Calculated properties

With PBE0-D3(BJ)//ωB97X-D3(BJ), we obtain for the gas-phase dissociative electron attachment e⁻ + C2F3Br → C2F3⁻ + Br (parent molecule: bromotrifluoroethylene) (remark: not checked against measurements) a thermochemical threshold energy at 0 K of 1.35 eV.
With ωB97M-V//ωB97X-D3(BJ), we obtain for the gas-phase dissociative electron attachment e⁻ + ZrF(NMe2)2 → Zr(NMe2)2⁻ + F (remark: not checked against measurements) a thermochemical threshold energy at 0 K of 6.56 eV.
Calculations on the ionizing collision of an electron with a free BCl2(OH2) molecule producing BCl(OH2) + Cl⁺ + 2e with PBE0-D3(BJ)//ωB97X-D3(BJ) (remark: not checked against measurements; a ligand is only loosely held, with no true bond) yield a thermochemical threshold energy at 0 K of 16.98 eV.
Calculations on gas-phase NH2⁺ formation via e⁻ + SnCl2(NH2) → SnCl2 + NH2⁺ + 2e⁻ with B2GP-PLYP-D3(BJ)//ωB97X-D3(BJ) (remark: not checked against measurements) yield a thermochemical threshold energy at 0 K of 12.26 eV.
Calculations on electron-impact polar dissociation of BeI gas to I⁻ + Be⁺ with CCSD(T)//ωB97X-D3(BJ) (remark: not checked against measurements) yield a thermochemical threshold energy at 0 K of 8.53 eV.
Calculations on the gas-phase dissociative electron attachment e⁻ + InCl(NEtMe) → InCl + NEtMe⁻ with CCSD(T)//ωB97X-D3(BJ) (remark: not checked against measurements) yield a thermochemical threshold energy at 0 K of -0.12 eV.
With CCSD(T)//ωB97X-D3(BJ), we obtain for the WO2F⁻ + F dissociation channel of electron attachment to an isolated WO2F2 molecule (remark: not checked against measurements) a thermochemical threshold energy at 0 K of 3.43 eV.
With ωB97M-V//ωB97X-D3(BJ), we obtain for the electron-induced dipolar dissociation of gaseous GeCl(NH2)2 into GeCl(NH2)⁺ and NH2⁻ (remark: not checked against measurements) a thermochemical threshold energy at 0 K of 10.22 eV.
Calculations on the reaction InF2Br(g) + e⁻ → InFBr(g) + F⁻(g) with r2SCAN-D4//ωB97X-D3(BJ) (remark: not checked against measurements) yield a thermochemical threshold energy at 0 K of 1.06 eV.
Calculations on the gas-phase dissociative ionization e⁻ + Zr(MeCp)2Me(OMe) → Zr(MeCp)2Me⁺ + OCH3 + 2 e⁻ with ωB97M-V//ωB97X-D3(BJ) (remark: not checked against measurements) yield a thermochemical threshold energy at 0 K of 9.89 eV.
Calculations on the reaction MnO(OH)(g) + e⁻ → Mn(OH)(g) + O⁻(g) with CCSD(T)//ωB97X-D3(BJ) (remark: not checked against measurements) yield a thermochemical threshold energy at 0 K of 2.70 eV.
Calculations on the NiF⁻ + Cl dissociation channel of electron attachment to an isolated NiFCl molecule with r2SCAN-D4//ωB97X-D3(BJ) (remark: not checked against measurements; a ground state's spin is unsure) yield a thermochemical threshold energy at 0 K of 2.88 eV.